Simulation summary

1. amorphous GaZnO_x (Ga/Zn = 5/1), Zn atom (bonded to 4 O; to 5 O without the defect; 3.94 Å from the defect) at an O vacancy with one H 2.2 Å away (charge -1; as H on metal; the missing O was bonded to 2 Ga and 1 Zn; the metals nearest to the vacant site are Ga at 1.4 Å, Ga at 1.6 Å, Zn at 2.4 Å, Ga at 2.7 Å and Zn at 3.1 Å): r²SCAN (remark: such values missed their lab check; a learned potential made the glass; metals trap two of the electrons) quadrupole coupling C_Q of ⁶⁷Zn -27.4 MHz, field-gradient asymmetry η 0.70
2. Si dangling bond back-bonded to two Si and one O near the interface of the Al₂O₃/SiO₂/Si(001) stack, 0.5 Å into the Si from interface 1, the upper (001) face of Si against SiO2, total charge 0, reaction: Si• + H2 → Si-H + H: r2SCAN+rVV10 (remark: one path at one site in one model; the released atom ends up bonded, not free; the same calculation in HSE06 missed its lab check) forward barrier 0.83 eV, reverse barrier 0.75 eV, reaction energy (final less initial state) 0.08 eV
3. amorphous In-Ga-Zn oxide (In:Ga:Zn = 3:2:1), In atom (bonded to 5 O; 3.85 Å from the defect) at interstitial H (charge -1; as H on metal; nearest metals Ga at 1.6 Å, Ga at 2.9 Å, In at 3.0 Å, Zn at 3.5 Å and Ga at 3.5 Å): r²SCAN (remark: not checked against measurements; a learned potential made the glass; usually not the lowest form at this charge; without the cell's charged background, about 0.2 eV higher per unit of positive charge; with the core hole its sign may differ) initial-state In 1s binding-energy shift (relative to its element's mean in the defect-free film) 0.80 eV, initial-state In 1s binding-energy shift (relative to the same atom without the defect) -0.03 eV
4. ZrSiO4 [I41/amd], vacancy of O next to a vacancy of Si, charge -3, spin 1/2, about Cs symmetry, nucleus: Zr with 7 O at 2.00 to 2.36 Å, 3.71 Å from the atom with the most spin: DD-PBE0 on HSE06 geometries (remark: not checked against measurements; the sign means little, as η is near 1) quadrupole coupling eQVzz/h of ⁹¹Zr -48.4 MHz
5. wz-GaN alloyed with P at an anion fraction of 2.08%, stress-free, Ga48PN47 cell, single domain: GGA-PBEsol (remark: not checked against measurements) piezoelectric constant e33 0.71 C/m², piezoelectric constant e31 -0.41 C/m², piezoelectric constant e15 -0.28 C/m², piezoelectric constant e31,f of a clamped film -0.58 C/m²
6. CuInP2S6-type monolayer of CuGaP2S6 in its polar form, the polar form is taken with its dipole pointing up, in an applied vertical field D/ε0, positive upward, atoms held fixed, steps are vacuum above minus below, without the applied field's own drop: GGA-PBEsol (remark: not checked against measurements) electrostatic potential step at 2 V/nm 1461.6 mV
7. reaction HI* → H* + I* on Rh(111) precovered with 1.9 (MeCp) per nm², 1.57 nm² cell: harmonic transition-state theory on rev-vdW-DF2 (remark: this method missed its lab check on clean surfaces' barriers; the saddle is mainly another motion than the bond's breaking) log10 of the backward rate constant in s⁻¹ (300 °C, per site at unit coverages) -4.5
8. AlNb₃ [Pm-3n], freestanding (100) thin film (t = 1.76 nm), 13 atomic layers, both faces Al/Nb-terminated, 300 K, current along the more conductive in-plane <100> axis: RPBE on rescaled r2SCAN geometries (remark: not checked against measurements; functionals differ widely on its moments) ballistic conductance per width 10.0 G₀/nm, ballistic conductance per cross-sectional area 0.439 ×10¹⁵ S/m², ratio to the bulk's ballistic conductance per area 0.457, ratio to the bulk's conductivity (at the same constant relaxation time) 0.283
9. amorphous In-Ga oxide (In:Ga = 1:2), In atom (bonded to 6 O at 2.10 to 2.47 Å), defect-free, quenched sample 5: r2SCAN with semicore states (remark: such values missed their lab check, which had only other elements; a learned potential made the glass) quadrupole coupling C_Q of ¹¹⁵In -252 MHz
10. w-AlN, Cd atom occupying an Al lattice site, charge 0, spin 1/2, about C3v symmetry, nucleus: N with 4 Al at 1.89 Å, 2.87 Å from the atom with the most spin, mean of 3 alike: HSE principal ¹⁴N hyperfine value (smallest in size) 0.28 MHz, principal ¹⁴N hyperfine value (middle in size) 0.32 MHz, principal ¹⁴N hyperfine value (largest in size) 7.85 MHz, core-polarization part of the isotropic ¹⁴N hyperfine coupling -2.40 MHz
11. monoclinic HfO₂ [P2₁/c], oxygen–hafnium divacancy, on the O site with 3 Hf neighbours at a mean 2.08 Å, net spin 0 μB at charge -2 and 1 μB at charge -3, in a metastable form at charge -2: HSE (remark: such energies were too low in their lab check) vertical photoionization energy (electron release from charge -3) 1.94 eV
12. Nb on Hf's site in a stack of monoclinic HfO₂(010) between TiN(001) electrodes with 7.5 more O per nm², 3.0 Å from the electrode's outer plane at interface 1, at a site bonded to 7 O, 9.4×10¹³ per cm²: LAK (remark: one site in one model; only its sign was checked against measurements) shift of the electron barrier (positive if the effective work function rises) -0.10 eV